Computed values

## ordered Mg0.5Cd0.5 in P3m1, #156, under +1.5% of biaxial strain in the (0001) plane
r2SCAN meta-GGA results
electronic density of states near the Fermi level (within about 0.4 eV): 0.341 states/eV per atom

## Ta3Hf5Si8 in Pmm2
rVV10 results
electronic density of states near the Fermi level (within about 0.4 eV): 0.491 states/eV per atom

## La2Ir2I in P6_3/mmc, #194, neutral missing iodine atom, 30-atom cell
optB88-vdW results
electronic density of states near the Fermi level (within about 0.4 eV): 0.702 states/eV per atom

## ZrAs2 in Pnma, #62, neutral missing zirconium atom, 24-atom cell
vdW-DF-cx results
electronic density of states near the Fermi level (within about 0.4 eV): 0.324 states/eV per atom

## PtNiCuAl3 in R3m, #160
DFT (PBEsol) results
electronic density of states near the Fermi level (within about 0.4 eV): 0.505 states/eV per atom

## ordered Ta0.5Nb0.5WS4 in Imm2, #44, neutral missing tungsten atom, 24-atom cell
DFT-LDA results
electronic density of states near the Fermi level (within about 0.4 eV): 0.515 states/eV per atom

## Ga2AlPSb2 in P3m1, #156, neutral missing antimony atom (next to 4 Ga), 24-atom cell
DFT (PBEsol) results
electronic density of states near the Fermi level (within about 0.4 eV): 0.159 states/eV per atom

## TaSiC2 in P3m1, #156, vanadium substitutional on tantalum (site 1 of 3), 16.7% V
r2SCAN meta-GGA results
electronic density of states near the Fermi level (within about 0.4 eV): 0.297 states/eV per atom

## RhPt in R-3m, neutral Rh-on-Pt antisite, 32-atom cell
WC results
electronic density of states near the Fermi level (within about 0.4 eV): 1.546 states/eV per atom

## LaNiBN in P4/nmm, S substituting for N, 25% S
WC results
electronic density of states near the Fermi level (within about 0.4 eV): 0.419 states/eV per atom

## cubic Laves phase CaAl2, zirconium substitutional on calcium, 25% Zr
DFT (PBEsol) results
electronic density of states near the Fermi level (within about 0.4 eV): 0.466 states/eV per atom

## Au2SiP2 in Cmcm, #63
DFT-LDA results
electronic density of states near the Fermi level (within about 0.4 eV): 0.310 states/eV per atom

## LiIn3 in Pm-3m, Ga substituting for In, 1 in 24
AM05 results
electronic density of states near the Fermi level (within about 0.4 eV): 0.357 states/eV per atom

## YbC6 in P6_3/mmc, #194, neutral nitrogen in an interstitial position, 56-atom cell
r2SCAN meta-GGA results
electronic density of states near the Fermi level (within about 0.4 eV): 0.341 states/eV per atom

## TiCuAl4 in I4/mmm, #139
DFT-LDA results
remark: doubtful
electronic density of states near the Fermi level (within about 0.4 eV): 0.744 states/eV per atom

## V2RuCoSi2 in Pmn2_1, #31
BLYP results
electronic density of states near the Fermi level (within about 0.4 eV): 0.936 states/eV per atom

## Ti5MoN6 in C2/m, #12
BLYP results
electronic density of states near the Fermi level (within about 0.4 eV): 0.459 states/eV per atom

## Rh3Co2Ni in R32, #155
WC results
electronic density of states near the Fermi level (within about 0.4 eV): 1.266 states/eV per atom
spin polarization near the Fermi level: -16.47 %
largest single-site spin moment (m_max): 1.866 μB

## Li6Ta2NbO6 in P-31m, #162
DFT (PBE) results
electronic density of states near the Fermi level (within about 0.4 eV): 0.173 states/eV per atom

## CaBe2Ge2 in P4/nmm, #129, gallium substitutional on germanium (4-fold site), 25% Ga
PBEsol+SOC results
electronic density of states near the Fermi level (within about 0.4 eV): 0.174 states/eV per atom

## ScAlAs2 in R-3m, #166, sulfur substitutional on arsenic, 12.5% S
DFT (PBE) results
remark: doubtful
electronic density of states near the Fermi level (within about 0.4 eV): 0.281 states/eV per atom

## ordered Sn0.5Ge0.5 in Pmma, #51
DFT-LDA results
electronic density of states near the Fermi level (within about 0.4 eV): 0.089 states/eV per atom

## YNbSe4 in P-6m2, #187, neutral missing niobium atom, 24-atom cell
PBE+D3(BJ) results
electronic density of states near the Fermi level (within about 0.4 eV): 0.756 states/eV per atom

## CoNi4Si5 in Cmmm, #65
DFT (PBEsol) results
electronic density of states near the Fermi level (within about 0.4 eV): 0.356 states/eV per atom